Within r²SCAN, AlLaO3 (I4/mcm) is found to have an electron density of states mass of 0.58 m_e, an effective density of conduction states at 300 K of 1.1e+19 per cm³, a distance to the next conduction band of 0.44 eV, a hole mass of 1.7 m_e, a hole density of states mass of 2.6 m_e and an effective density of valence states at 300 K of 1e+20 per cm³. HfMoO4 (C2/m) was studied in r2SCAN+U, where its sizes of spin moments (with spin-orbit coupling, Mo) equals 1.15 μB.